| compound | system | method | remark | result |
|---|---|---|---|---|
| AlCl* → Al* + Cl* on Co(0001) | - | optB88-vdW//rev-vdW-DF2 | the same calculation in rev-vdW-DF2 missed its lab check | forward barrier Ea,fwd, referenced to the adsorbed reactant 0.72 eV; apparent activation energy relative to the gas-phase reactant -1.89 eV |
| CCCCC* dissociation into CCCC* and C* on Rh(211) | - | optB88-vdW//rev-vdW-DF2 | the same calculation in rev-vdW-DF2 missed its lab check | forward barrier Ea,fwd, referenced to the adsorbed reactant 1.15 eV |
| dissociation of adsorbed BHBr2 into adsorbed BHBr and Br on W(110) | - | RPBE//rev-vdW-DF2 | - | forward barrier Ea,fwd, referenced to the adsorbed reactant 0.08 eV; apparent activation energy relative to the gas-phase reactant -1.71 eV |
| reaction Ru(PhEt)(chd)* → Ru(cyclo[C(CH2CH2)CHCHCHCHCH])(chd)* + H* on Ru(10-15) | PhEt: ethylbenzene, chd: 1,3-cyclohexadiene | RPBE//rev-vdW-DF2 | a bond is so stretched that an adsorbate may be little more than its pieces | forward barrier Ea,fwd, referenced to the adsorbed reactant 0.62 eV |
| the reaction PF* → F* + P* on Si-terminated NiSi2(111) | - | rev-vdW-DF2 | this method missed its lab check | forward barrier Ea,fwd, referenced to the adsorbed reactant 0.41 eV |
| *SiHF3 → *SiHF2 + *F on t-WSi2(112) (tetragonal phase, Si-terminated) | - | rev-vdW-DF2 | this method missed its lab check | forward barrier Ea,fwd, referenced to the adsorbed reactant 0.78 eV; apparent activation energy relative to the gas-phase reactant 0.55 eV |
| the reaction SiCl3N(CH3)2* → N(CH3)2* + SiCl3* on Si-terminated hexagonal MoSi2(10-11) | - | rev-vdW-DF2 | this method missed its lab check | forward barrier Ea,fwd, referenced to the adsorbed reactant 1.03 eV; apparent activation energy relative to the gas-phase reactant 0.37 eV |
| surface reaction SiFN(CH3)2_ads → N(CH3)2_ads + SiF_ads at the Ni/Si-terminated (111) surface of NiSi | - | rev-vdW-DF2 | this method missed its lab check; the surface itself rearranges | forward barrier Ea,fwd, referenced to the adsorbed reactant 0.57 eV |
| reaction Al(EtCp)(CH3)2* → Al(EtCp)(CH3)* + CH3* on Al-terminated RuAl(100) | - | RPBE//rev-vdW-DF2 | - | forward barrier Ea,fwd, referenced to the adsorbed reactant 0.80 eV; apparent activation energy relative to the gas-phase reactant 0.58 eV |
| *AlH(CH3)2I → *Al(CH3)2I + *H on theta-CuAl2(001) (Al-terminated) | - | RPBE//rev-vdW-DF2 | - | forward barrier Ea,fwd, referenced to the adsorbed reactant 0.50 eV |
| SiCl2N(C(CH3)(NCH3))(CH3)* → SiClN(C(CH3)(NCH3))(CH3)* + Cl* on the Ru/Si-terminated (110) surface of CsCl-type RuSi | - | RPBE//rev-vdW-DF2 | - | forward barrier Ea,fwd, referenced to the adsorbed reactant 1.15 eV |
| the reaction NH2N* → NH2* + N* on N-terminated ε-TaN(10-11) | - | r2SCAN+rVV10//rev-vdW-DF2 | the same calculation in rev-vdW-DF2 missed its lab check | forward barrier Ea,fwd, referenced to the adsorbed reactant 0.49 eV |